Computed values

Task: estimate the r2SCAN+rVV10 result for a (001)-oriented Cu3HgTe2 surface (C2/m, monoclinic).
Answer: surface energy γ 0.3 J m⁻²

Q: What does r²SCAN give for a (010)-oriented scandium monoxide surface (Pmmn, orthorhombic)?
A: The surface energy γ is 1.1 J m⁻².

Q: What does r²SCAN give for a (210)-oriented Cu4AgSn surface (F-43m, cubic)?
A: The surface energy γ is 1.3 J m⁻².

Task: estimate the r²SCAN result for a (11-20)-oriented ordered CdTe0.75S0.25 surface (R3m, rhombohedral).
Answer: surface energy γ 0.2 J m⁻²

Q: What does GGA-PBEsol give for the (20-1) surface of Sr2Au3Bi (P21/m)?
A: The surface energy γ is 0.7 J m⁻².

Task: estimate the r²SCAN result for a (001)-oriented Cs2PaF7 surface (C2/c, monoclinic).
Answer: surface energy γ 0.2 J m⁻²

Q: What does r2SCAN+rVV10 give for a (311)-oriented Mg6TiO8 surface (Fm-3m, cubic) (remark: may be polar)?
A: The surface energy γ is 2.2 J m⁻².

Q: What does r²SCAN give for the (30-1) surface of Zn2Al2S5 (C2)?
A: The surface energy γ is 0.6 J m⁻².